PET-OMat-S (machine-learned potential) predicts that CNZr2 in P4/mmm has a cell volume per atom of 13 Å^3/atom. DFT-r2SCAN gives Sb substituting for Si (next to 6 Ni and 3 Pd) in PdNiSi in P31m (1 in 9) a D(E) averaged from about 0.4 eV below to about 0.4 eV above EF of 0.226 states/eV per atom. DFT-PBEsol gives B substituting for C (site 5 of 5) in ordered Sn0.4Si0.6C in P3m1 (1 out of 15) (remark: doubtful: it includes the strain energy of another functional's geometry) a substitution energy E_sub of 1.2 eV. DFT-PBE predicts that ordered Cs0.5Li0.5AuS in C2/m has a hole effective mass mh* harmonically averaged over directions of 1.087 m0. Measurements on bulk ZrO2 (tetragonal, P42/nmc) find a band gap of 5.8 eV. HSE06@PBE gives a (100)-oriented surface of t-zirconium oxide (film 5.4 angstroms in thickness) a theoretical E_gap of 4.4 eV. PBE+D3(BJ) gives an ultrathin sheet of BiSbTe3 in C2/m (2 monolayers) an E_vac − E_CBM of 4.3 eV. DFT-PBE predicts that a (010)-oriented surface of Ta-W-Mo compound TaWMo in Fmm2 (film 11.3 angstroms in thickness) has a D(E) averaged from about 0.2 eV below to about 0.2 eV above EF of 0.730 states/eV per atom. DFT-PBE predicts that the (110) surface of VFeSb in F-43m (6.1 Å film) (remark: doubtful) has a vacuum work function of 4.5 eV. MEAM (force field) gives a (100)-oriented surface of Ni-Fe compound NiFe in Pmmn (film 5.0 angstroms in thickness) a surface energy γ of 2.2 J m-2. DFT-PBEsol gives Mg substituting for Li in RbLi2H3 in P-3m1 (1 in 8) (remark: doubtful) a net magnetic moment of the simulation cell (spin only) of 0.228 μ_B and a largest local magnetic moment (spin contribution) of 0.074 μ_B. MS2 predicts that ScTiN2 (scandium titanium nitride) in P3m1 (remark: doubtful: it includes the strain energy of another functional's geometry) has a heat of formation of -1.9 eV per atom. DFT-r2SCAN gives ScTaO4 in I41/a a unit cell dimension a of 5.008 Å, a c lattice constant of 10.48 Å, a theoretical density of 7.324 g/cc, a nearest-neighbor distance averaged over all atoms of 1.942 Å and a mean interatomic distance between tantalum and its 4 nearest neighbouring atoms of 1.897 Å. DFT (LDA) predicts that Al3AsPSb in P3m1 has a Hill shear modulus of 38.47 GPa, an E_VRH of 97.69 GPa, a C11 of 128.6 GPa and a C12 of 44.15 GPa. PET-OMat-S (machine-learned potential) gives a neutral H interstitial in HfZrSi2O8 in I-4m2 (36-atom cell, from the pure elements) an E_form of 0.9 eV. DFT-PBEsol predicts that a (001)-oriented surface of W-Mo compound W2Mo in I4/mmm (film 14.2 angstroms in thickness) has a nearest-neighbor distance averaged over all atoms of 2.673 Å, a slab thickness between the outermost nuclei of 12.24 Å and a shortest interatomic distance of 2.614 Å. DFT-PBE predicts that a (11-20)-oriented surface of AlAs3BIn in P3m1 (film 5.9 angstroms in thickness) has a valence band maximum below the vacuum level of 4.6 eV. DFT-r2SCAN gives a neutral Rh vacancy (next to 4 Hf, 1 In, 3 Li and 6 Rh) in Li-Hf-Rh-In compound LiHf2Rh4In in R-3m (32-atom supercell, referenced to the pure elements) (remark: doubtful: it includes the strain energy of another functional's geometry) an E_form of 2.6 eV. DFT-PBE predicts that the Ru-Rh compound RuRh in C2/m has a D(E) averaged from about 0.4 eV below to about 0.4 eV above EF of 1.185 states/eV per atom and a mixing enthalpy (reference states: Ru and Rh, both in space group P63/mmc) of 8.950 meV per atom. PET-OMat-S (machine-learned potential) gives GeNiPdSi in P2_1/m a heat of formation of -0.4 eV per atom. DFT (LDA) predicts that a (0001)-oriented surface of Mg-Au compound Mg3Au in P6_3/mmc (film 17.2 angstroms in thickness) has a D(E) averaged from about 0.2 eV below to about 0.2 eV above EF of 0.314 states/eV per atom. DFT (LDA) gives an ultrathin sheet of HfNbS4 (hafnium niobium sulfide) in P2/m (3 monolayers) a vacuum work function of 5.6 eV. DFT (LDA) predicts that a sheet of HfSn3S4Se4 has an electron band mass of 0.36 m0. TPSS gives WMo3Se2Te6 in Pmm2 a theoretical width of the largest electronic gap close to EF of 0.655 eV and a theoretical electronic gap between occupied and empty levels of 0.655 eV. AM05 predicts that AlIn in P4/mmm (remark: doubtful: the cell and its end members may not have kept one structure) has a mixing enthalpy (reference states: In and Al, both in space group I4/mmm) of 192.4 meV per atom.